Br$_3$CeCs$_2$I$_3$ (P1) | MS2 (remark: doubtful: it includes the strain energy of another functional's geometry) | energy of formation -1.72 eV per atom
BaFe$_2$O$_8$P$_2$ (R$\bar{3}$) | r2SCAN | energy of formation -2.40 eV per atom
NiMo$_3$Al$_2$B$_4$ (nickel molybdenum aluminum boride) (Cm) | r2SCAN | energy of formation -0.34 eV per atom
intermetallic Cu$_4$Al (P$\bar{3}$m1) | MACE-MPA-0 (machine-learned potential) | energy of formation -0.04 eV per atom
intermetallic PtNi$_2$Ga (I$\bar{4}$m2) | r2SCAN | energy of formation -0.35 eV per atom
Ba$_2$AuO$_4$ (barium gold oxide) (I4/mmm) | optPBE-vdW (remark: doubtful: it includes the strain energy of another functional's geometry) | energy of formation -1.87 eV per atom
VMoMn2Co12 (Imm2) | PBEsol (remark: doubtful) | energy of formation -0.06 eV per atom
monoclinic Zn₄Hg₄SeSTe₆ (#8) | PBEsol | energy of formation -0.26 eV per atom
ScTaO$_4$ (scandium tantalum oxide) (Pmn2$_1$) | HSE06 | energy of formation -3.26 eV per atom
intermetallic TiNb$_3$ (Fm$\bar{3}$m) | MACE-MPA-0 (machine-learned potential) | energy of formation 0.02 eV per atom
intermetallic CuGa$_4$ (P3$_1$21) | HSE06 (remark: doubtful: it includes the strain energy of another functional's geometry) | energy of formation 0.00 eV per atom
Cu$_2$Na$_2$PRb$_2$Sb (Pm) | HSE06 | energy of formation -0.38 eV per atom
Heusler Pd$_2$ScSn | r2SCAN-L (remark: doubtful: it includes the strain energy of another functional's geometry) | energy of formation -0.82 eV per atom
As$_2$Ba$_4$S (Fd$\bar{3}$m) | HSE06 | energy of formation -1.48 eV per atom
intermetallic VPd$_3$Cu$_2$ (P4/mmm) | r2SCAN | energy of formation -0.16 eV per atom
intermetallic Y$_4$Co$_4$Ga (C2/m) | MACE-MPA-0 (machine-learned potential) | energy of formation -0.31 eV per atom
intermetallic Pt$_3$Sn$_4$ (C2/m) | optB88-vdW (remark: doubtful: it includes the strain energy of another functional's geometry) | energy of formation -0.29 eV per atom
Mo12CoIr3 (Fm-3) | r2SCAN | energy of formation -0.05 eV per atom
CHf$_2$N$_3$Nb$_2$ (P2/m) | PET-OMat-S (machine-learned potential) | energy of formation -1.21 eV per atom
YIn5O9 (Cm) | TM (remark: doubtful: it includes the strain energy of another functional's geometry) | energy of formation -2.01 eV per atom
VB$_3$ (vanadium boride) (C2/m) | PET-OMat-S (machine-learned potential) | energy of formation -0.48 eV per atom
AgBaO$_6$SbSr (I$\bar{4}$) | MACE-MPA-0 (machine-learned potential) | energy of formation -1.84 eV per atom
Ga$_5$InSe$_5$Te (Cm) | PET-OMat-S+D3(BJ) (machine-learned potential) | energy of formation -0.49 eV per atom
intermetallic CaSn$_2$Bi$_2$ (R$\bar{3}$m) | HSE06 (remark: doubtful: it includes the strain energy of another functional's geometry) | energy of formation -0.29 eV per atom